Simulation summary

1. In5Ga3Te2Se6 (P3m1), As substituting for Te (next to 3 In), 1 in 6: rVV10 calculated gap between filled and empty levels 0.000 eV